{"formula": "CrPdAu3", "sg": "Cmcm", "xc": "DFT-r2SCAN", "magnetic moment [μB/atom]": 0.00}
{"formula": "Cs3Fe3O4F4", "sg": "P-4, tetragonal", "xc": "r²SCAN+rVV10", "remark": "the magnetic order is undecided", "magnetic moment [μB/atom]": 0.36}
{"formula": "BrF (bromine monofluoride)", "sg": "Cc, monoclinic", "xc": "r²SCAN+rVV10", "magnetic moment [μB/atom]": 0.00}
{"formula": "demicheleite-(Br) (bismuth sulfobromide)", "sg": "Pnma, orthorhombic", "xc": "r²SCAN+D3", "magnetic moment [μB/atom]": 0.00}